product complex of the gas-phase ligand exchange Ni(acac)2 + AlH(CH3)2 → NiH(acac) + Al(acac)(CH3)2, triplet; acac: acetylacetonate by r2SCAN-D4//ωB97X-D3(BJ) (remark: not checked against measurements; a ground state's spin is unsure) -> enthalpy at 298 K with respect to the infinitely separated reactants -156.5 kJ mol⁻¹